First-principles data

* Ti4NbCo5 (No. 123), external pressure of 4 GPa: PBEsol change in volume -1.739 %
* VTa3C3Si (No. 160), constrained to the ZrTa3C3Si lattice: HSE06 density of states within about 0.2 eV of the Fermi level 0.461 states/eV per atom
* Cu2ZnGa2S5 (No. 8), -1.2% (010) biaxial strain: r2SCAN lattice constant a 19.26 Å, lattice constant b 3.780 Å, lattice constant c 5.290 Å, density 4.414 g/cm³, mean distance to the nearest neighbour 2.263 Å, shortest distance from Ga to its first shell of neighbours 2.244 Å
* TaMo4S6Se4 (No. 156): r2SCAN+rVV10 calculated band gap 0.0 eV
* PtTa2S4Se2 (No. 12): r2SCAN+D3(BJ) lattice constant a 12.20 Å, lattice constant b 3.306 Å, lattice constant c 9.964 Å, density 7.685 g/cm³, mean distance to the nearest neighbour 2.423 Å, β of the conventional cell 115.0 °
* Ti3TeSe (Cmcm): r2SCAN+D3(BJ) volume 20 Å³/atom
* YInPb2O7 (No. 74): evGW0@r2SCAN calculated smallest direct gap 1.179 eV
* K2NiF4-type Ca2GeO4, +1.5% biaxial strain parallel to (100), zero out-of-plane strain: CHGNet 0.3.0 (machine-learned potential) energy relative to the unstrained cell 5.252 meV/atom, mean in-plane stress, positive in tension 4.492 GPa
* Cs2MgH4 (I4/mmm): HSE06 calculated smallest direct gap 4.195 eV, shear modulus (Hill average) 11.59 GPa, Young's modulus (Hill average) 27.67 GPa, elastic constant C11 35.81 GPa, elastic constant C12 11.56 GPa, elastic constant C13 6.07 GPa
* PF3 (No. 40), external pressure of 2 GPa: SG4 (remark: doubtful) hole mass (harmonic mean over directions) 5.687 m_e
* CdTa2Mo (P4/mmm): PBEsol bulk modulus 178 GPa
* LaY5Sc2O12 (No. 1), external pressure of 9 GPa: HSE06+BSE (remark: doubtful) binding energy of the lowest direct exciton 0.826 eV, energy of the lowest bright exciton 5.498 eV, onset of strong absorption (10 per μm) 5.497 eV, reflectance at 589 nm 12.14 %, refractive index at 589 nm 2.070
* Ca2SnN2 (C2/m): PET-OMat-S (machine-learned potential) (remark: without LO-TO splitting) top optical phonon 478 cm-1
* Nb2Ga (No. 139): r2SCAN bulk modulus 168 GPa
* InGaAl5Sb7 (No. 160): HSE06 calculated band gap 1.0 eV
* ScFeCo (No. 74): r2SCAN volume 14 Å³/atom